{"compound": "ZrHfSiGeO₈", "space_group": "No. 119", "method": "PBEsol", "calculated band gap [eV]": 4.72}
{"compound": "In₂PSb", "space_group": "No. 160", "method": "RPBE", "calculated band gap [eV]": 0.00}
{"compound": "2H-WTe₂", "space_group": "No. 194", "method": "PBE", "calculated band gap [eV]": 0.95, "experiment": "WTe2 (1T'): band gap = 0.06 eV (monolayer, film, epitaxial, approximate, spin-orbit gap, STS and ARPES)"}
{"compound": "ZnF2", "space_group": "Fm-3m", "method": "r2SCAN", "calculated band gap [eV]": 4.30, "experiment": "ZnF2 (P42/mnm): band gap = 7.0 eV"}
{"compound": "ZrSiC₂", "space_group": "No. 186", "method": "PBEsol", "calculated band gap [eV]": 0.78}
{"compound": "indium aluminum gallium oxide (InAl₂GaO₆)", "space_group": "No. 146", "method": "HSE06@PBE", "calculated band gap [eV]": 5.01}
{"compound": "Ga₂In₃AsSb₄", "space_group": "No. 8", "method": "LDA", "calculated band gap [eV]": 0.00}
{"compound": "intermetallic ScTaPt₂", "space_group": "No. 38", "system": "(010) face, film thickness 8.7 Å", "method": "PBEsol", "calculated band gap [eV]": 0.00}
{"compound": "indium gallium aluminum antimonide (InGaAlSb₃)", "space_group": "No. 6", "method": "PBEsol", "calculated band gap [eV]": 0.17}
{"compound": "Fe2S3", "space_group": "R-3c", "system": "(0001) surface, 9.3 Å film", "method": "PBE", "remark": "doubtful", "calculated band gap [eV]": 0.00}
{"compound": "SnMgCTe", "space_group": "No. 160", "method": "PBE", "calculated band gap [eV]": 0.00}
{"compound": "PbBr2", "space_group": "P-3m1", "system": "sheet, 3 layers", "method": "PBE0@PBE", "calculated band gap [eV]": 4.13, "experiment": "bulk PbBr2 (Pnma): band gap = 4.23 eV (from exciton spectrum)"}